DFT results

crystal, symmetry, system, theory, remark, result
SnGaSiN₃, No. 9, -, MS2, doubtful: it includes the strain energy of another functional's geometry, formation energy per atom -0.34 eV per atom
Sn₅Pb₄Si₃, No. 156, ε_biax = +1.5% in the (112̄0) plane, PET-OMat-S (machine-learned potential), -, strain energy Es 3.098 meV per atom; average in-plane stress (tensile positive) 0.945 GPa
Fe₃Rh, No. 225, -, PBEsol, -, crystallographic density Dx 9.242 g/cm^3; ⟨dNN⟩ 2.508 Å; lattice parameter a 5.793 Å; average distance from the Rh site to its 8 nearest neighbors 2.508 Å
Sn₃P₄, No. 215, "biaxially strained by +1.6% in the (111) plane, cell otherwise fixed", PBEsol, -, electron effective mass 0.31 m_e
CsCuF₆, No. 148, -, HSE06, -, crystallographic density Dx 3.586 g/cm^3; ⟨dNN⟩ 1.932 Å; lattice parameter a 7.904 Å; unit cell dimension c 7.970 Å; average distance from the Cu site to its 6 nearest neighbors 1.752 Å
Sc₄ZnC₂Pb, No. 187, -, PBEsol, -, lowest zone-centre optic mode frequency (negative when imaginary) 51.64 1/cm
CaCu₂Ga, No. 166, at the lattice parameters of CaCu₂Al, r2SCAN, -, Debye temperature from elastic constants 307.4 K
MgZr₃N₄, No. 139, -, N12, -, density of states within about 0.2 eV of the Fermi energy 0.220 states/eV per atom
Ga₂YB₂N₅, No. 160, -, PET-MAD-S 1.6 (machine-learned potential), without LO-TO splitting, highest optical phonon frequency at Γ 1179 1/cm
Pb₅SnS₅Se, No. 6, -1% [100] uniaxial strain, HSE06, -, distance from Se to its farthest first-shell neighbor 3.049 Å
LuCu4Al8, I4/mmm, -, r2SCAN-L, -, density of states within about 0.4 eV of the Fermi energy 0.255 states/eV per atom
C₅H₁₃Cl₃N₂Zn, No. 4, 6 GPa, HSE06+D3, -, theoretical smallest direct gap 7.108 eV
K₂Na₃Br₅, No. 12, -, r2SCAN, -, electron effective mass 0.37 m_e
Yb₂AgAuIn₄, No. 38, -, PBEsol, -, cell volume per atom 22.7 Å³/atom
TiMo₃, No. 225, ε_biax = +2% in the (111) plane, r2SCAN, -, theoretical bandgap energy 0.00 eV
AgZrPd2, P63/mmc, -, LDA, -, density of states within about 0.2 eV of the Fermi energy 0.477 states/eV per atom
LuSb2O4Cl, P4/mmm, -, r2SCAN, -, Debye temperature from elastic constants 351.9 K
Pd₈Cu₃, No. 12, -, SevenNet-0 (machine-learned potential), -, cell volume per atom 14.6 Å³/atom
CaPd₅AlGa, No. 107, -, SCAN, -, density of states within about 0.2 eV of the Fermi energy 0.346 states/eV per atom
PuRu, No. 221, +0.8% [110] uniaxial strain, PBEsol, doubtful, net magnetic moment μ 2.15 Bohr magnetons per atom
CoFeAl, No. 107, -, AM05+SOC, -, density of states within about 0.2 eV of the Fermi energy 0.642 states/eV per atom; maximum local spin moment 2.044 Bohr magnetons; maximum magnitude of the site-projected orbital moment 0.046 Bohr magnetons
Mg₂Y₃, No. 123, 1.5 GPa, optPBE-vdW, doubtful, refractive index at 193 nm 0.827
BaPtS₃, No. 194, -, PBE0, -, theoretical bandgap energy 2.27 eV
Pt5SSe8Te, P3m1, -, LDA, doubtful: it includes the strain energy of another functional's geometry, formation energy per atom -0.40 eV per atom